First-principles data

Formula  Case  Functional  Remark  Result
dissociation of adsorbed H2O2 into 2 adsorbed OH on Co(0001)  -  RPBE//rev-vdW-DF2  not checked against measurements  energy change of the surface reaction, each species adsorbed on its own -3.54 eV
monoclinic hafnia  Nb at the Hf position neighboring Si at the Hf position (NbHf–SiHf), net magnetization 1 μB (q = 0), 2 μB (q = -1), metastable geometry for q = 0  HISS  such barriers missed their lab check, and real ones can be far lower  classical activation energy for electron capture at charge 0, from the CC diagram 0.15 eV; Marcus barrier height for electron trapping at the defect with charge 0 0.14 eV
amorphous multicomponent oxide with In, Ga and Zn cations in a mole ratio of 10:1:1  O atom (bonded to 3 In; to 3 In and 1 Ga without the defect; 2.55 Å from the defect) at interstitial H (charge +1; as a hydroxyl; nearest metals Ga at 2.4 Å, In at 2.6 Å, In at 2.8 Å, In at 2.9 Å and Zn at 3.2 Å)  LAK on r2SCAN geometries  such values missed their lab check; a learned potential made the glass; includes a lasting rearrangement of the glass  nuclear quadrupole coupling constant C_Q of ¹⁷O 4.37 MHz
H-Ge(100) surface (2×1, 1 H on each dimer atom)  etch step (*Ge)2(*GeH)Ge(OH) + H2O(g) → (*Ge)(*GeH)Ge(OH)2 + *GeH (H2O breaking the Ge-Ge back bond), in-plane cell area of 1.28 nm²  transition-state theory on rev-vdW-DF2//r2SCAN+rVV10  r2SCAN+rVV10 missed its lab check on barriers  log10 of the reaction rate per free site in s⁻¹ from the gas phase at 1 Torr and 25 °C -16.6; log10 of the reaction rate per free site in s⁻¹ from the gas phase at 1 Torr and 250 °C -8.8; log10 of the reaction rate per free site in s⁻¹ from the gas phase at 1 Torr and 600 °C -4.6; log10 of the rate constant in s⁻¹ for reaction from the adsorbed state at 25 °C -13.9; log10 of the rate constant in s⁻¹ for reaction from the adsorbed state at 250 °C -3.3; log10 of the rate constant in s⁻¹ for reaction from the adsorbed state at 600 °C 2.4